Simulation summary

Calculations on LuAlHfO5 [Amm2] (at 6 GPa) with r²SCAN yield a longest distance from O to its first shell of neighbours of 2.317 Å and a change in volume of -3.302 %.
With r²SCAN, we obtain for TiCu₃O₄ [P2/m] (pressurized to 4.5 GPa) a longest distance from O to its first shell of neighbours of 2.003 Å and a change in volume of -3.322 %.